r2SCAN meta-GGA gives InY₃O (Pm3̄m) a V/N of 21.7 Å^3/atom.

HSE06 hybrid DFT predicts that cadmium orthosilicate (I4/mmm) has a net magnetization of 0.00 μ_B/atom.

r2SCAN meta-GGA gives TiWO₁₀P₂ (P4/n) a r2SCAN high-frequency relative permittivity of 4.11.

HSE06 with spin-orbit coupling predicts that rutile platinum(IV) oxide has a HSE06+SOC band gap of 0.71 eV, an E_inv (HSE06, negative for inverted bands) of 0.71 eV and a HSE06 topologically non-trivial gap of 0.00 eV.